Computed values

Formula  Symmetry  Functional  Result
Hf4W  I4/m  PBEsol  lowest zone-center optical phonon frequency (negative if imaginary) 59.33 1/cm
Ta4Pd5Pt  Cmmm  r²SCAN+rVV10  ΔHf -0.41 eV atom⁻¹